{"compound": "monoclinic ordered Ge0.5Si0.5O2", "space_group": "P21/c", "system": "-0.5% [100] uniaxial strain", "method": "DFT (PBE)", "largest O–ligand distance in the first coordination shell [Å]": 1.911, "mean transverse strain ε_trans [%]": 0.128}
{"compound": "orthorhombic WGe2SiO8", "space_group": "Immm", "system": "(001) biaxial strain, ε = +1.2%", "method": "DFT (PBE)", "largest O–ligand distance in the first coordination shell [Å]": 2.034, "lattice strain perpendicular to the (001) planes [%]": -0.375}